At the transition-state theory on HSE06-D3(BJ)//r²SCAN+rVV10 level, the reaction O-H* + Ru(EtCp)2 → O-Ru(EtCp)* + EtCpH (Ru(EtCp)2 = bis(ethylcyclopentadienyl)ruthenium) at a full inhibitor layer of butanethiol (bound by BuSH + OH* → C4H9S* + H2O; 2.7 per nm²), less one molecule per cell, on OH-terminated amorphous TiO2 (4.1 OH nm⁻²) (1.46 nm² slab cell, gas phase at 10 Pa) (remark: not checked against measurements; one patch of a glass that a learned potential made; with estimated vibrations) shows a common logarithm of the forward reaction rate coefficient (per second, from the adsorbed state) at 250 °C of -9.6.